Computed values

Task: estimate the PBEsol ΔSCF on r2SCAN+rVV10 geometries result for a surface Ti atom (bonded to 5 N, and to F of the adsorbate; 0.1 Å above the adsorbate-free surface's top heavy atom) beside adsorbed atomic F on pristine TiN (100) facet (surface concentration Γ = 0.86 nm⁻²) (remark: its lab check passed, but had no case like this).
Answer: XPS chemical shift of Ti 2p3/2 from the substrate component 0.78 eV

Task: estimate the RPBE ΔSCF on r2SCAN+rVV10 geometries result for a surface Ti atom (bonded to 8 Si, and to Cl and Mo of the adsorbate; 0.1 Å above the adsorbate-free surface's top heavy atom) beside reacted MoO2Cl2 (split into ClMoO2 (on Si and Ti) and Cl (on Ti)) on clean C54-TiSi2(001) slab (surface concentration Γ = 0.64 nm⁻²) (remark: its lab check passed, but had no case like this; the thin slab distorts; the surface is metastable, as it has a lower form; other products may be lower).
Answer: XPS chemical shift of Ti 2p3/2 from the substrate component 0.58 eV

Q: What does r2SCAN ΔSCF on r2SCAN+rVV10 geometries give for a surface Ti atom (bonded to 5 O, and to Cl of the adsorbate; 0.4 Å below the adsorbate-free surface's top heavy atom) beside reacted SiMe3Cl (split into C3H9Si (on O) and Cl (on Ti)) on clean anatase TiO2(101) (surface concentration Γ = 0.86 nm⁻²) (remark: its lab check passed, but had no case like this; other products may be lower; less sure for a transition metal in a compound)?
A: The XPS chemical shift of Ti 2p3/2 from the substrate component is -0.07 eV, the initial-state component of the Ti 2p3/2 binding energy shift with respect to the substrate line is -0.17 eV and the core-hole screening contribution to the Ti 2p3/2 BE shift relative to the substrate signal is 0.10 eV.